Within HSE, F incorporated on the O sublattice in zirconia in P4₂/nmc is found to have a distance from the F atom to its nearest neighbour, Zr (charge +1) of 2.18 Å, a displacement of the F atom from the lattice site (charge +1) of 0.12 Å, a distance from the F atom to its nearest neighbour, Zr (charge -1) of 2.13 Å and a displacement of the F atom from the lattice site (charge -1) of 0.45 Å.